DFT results

formula & space group & measured & theory & net magnetic moment μ [μB per atom] \\
\hline
Mn3Ge & Pm-3m & Mn3Ge (D0_22, I4/mmm): saturation moment per atom 0.23 μB (298 K, composition Mn3.4Ge) & PBE & 1.26 \\
Ca1 Co4 O8 & R-3m & - & PBE & 0.15 \\